Crystal, System, Functional, Remark, Result
gaseous MoO2(NEtMe), name: (ethylmethylamido)dioxomolybdenum, binary-encounter-Bethe (BEB) theory on G0W0 levels//ωB97X-D3(BJ), not checked against measurements, total ionisation cross section σ_ion for 70 eV electrons 18.8 Å²; total ionisation cross section σ_ion for 100 eV electrons 18.6 Å²; total ionisation cross section σ_ion for 200 eV electrons 15.2 Å²; total ionisation cross section σ_ion for 500 eV electrons 9.17 Å²; total ionisation cross section σ_ion for 1000 eV electrons 5.62 Å²
amorphous indium zinc oxide with an atomic In:Zn ratio of 1:2, "Zn atom (bonded to 4 O; 2.98 Å from the defect) at an O vacancy holding one H (charge -1; as H on metal; the missing O was bonded to 2 In and 2 Zn; nearest metals Zn at 1.9 Å, In at 1.9 Å, Zn at 2.4 Å, In at 2.6 Å and Zn at 3.0 Å)", HSE06 on r2SCAN geometries, "such values missed their lab check; a learned potential made the glass; it may ionize in a larger cell; metals trap two of the electrons, and in HSE06 such forms are almost never as stable as charge +1", ⁶⁷Zn quadrupolar coupling constant C_Q 18.4 MHz